Simulation summary

Ni2TaAl (space group Fm-3m); PBEsol; incompressibility 211 GPa
Pb₂SeI₂ (space group No. 166); HSE06+D3; formation energy -0.64 eV/atom
β-divanadium nitride (space group No. 162); r²SCAN; V/N 10.3 Å3/atom
Zn₂HfO₄ (space group No. 91); r2SCAN0; ε_∞ 3.69; min ω_opt(Γ) 63 cm^-1; maximum zone-center phonon frequency with LO-TO splitting 713 cm^-1
GeSiTe3 (space group P-1); r²SCAN; formation energy -0.07 eV/atom
LaGaTe₂ (space group No. 63); HSE06; calculated energy gap 0.00 eV
(101̄2)-oriented NiAs-type titanium monoantimonide surface; r²SCAN; surface energy 1.15 J/m^2
Ba₂V₂Te₂O₁₁ (space group No. 11); r2SCAN+U; modulus of rigidity (G) 23 GPa; E-modulus 60 GPa
ZrTi₃N (space group No. 221); r²SCAN; net magnetization 0.00 Bohr magnetons per atom
WSi (space group No. 198); r²SCAN; transport spin polarization (negative if minority spins dominate) 0.00 %; smallest unscreened plasma frequency for any polarisation direction 4.11 eV; intraband plasma frequency maximised over crystal directions 4.11 eV; bulk resistivity times mean free path, ρ_0λ 12.6 10⁻¹⁶ Ω m²; product of bulk resistivity and mean free path along the most favourable axis 12.6 10⁻¹⁶ Ω m²; (ρλ)_max (worst axis) 12.6 10⁻¹⁶ Ω m²
CuCd₄Se₅ (space group No. 82); r²SCAN; formation energy -0.60 eV/atom
L10 CoPt; r²SCAN; mass density 15.79 g cm⁻³; energy relative to competing phases 3 meV per atom; cohesion energy 5.34 eV/atom; DOS at the Fermi level 0.70 per eV per atom; vs experiment: CoPt (phase not stated): density 15.7 g/cm³ (X-ray density)
Ba₃(BO₃)P (space group No. 194); strained cells' stresses (r2SCAN+rVV10); longitudinal elastic stiffness given to AMSET 92 GPa
Si2(CN2)N2 (space group Aea2); HSE06; calculated direct gap E_g^dir 5.86 eV; mass density 2.23 g cm⁻³; energy relative to competing phases 99 meV per atom
A15 Nb₃Ga; r²SCAN; modulus of rigidity (G) 42 GPa; E-modulus 116 GPa
CdGeAsP (space group I212121); derived from AMSET without the carriers' screening of phonons (r2SCAN's bands fitted to HSE06's, with spin-orbit coupling), and from the phonons' Boltzmann equation (r2SCAN); maximum n-type thermoelectric figure of merit at 300 K using the computed κ_L 0.031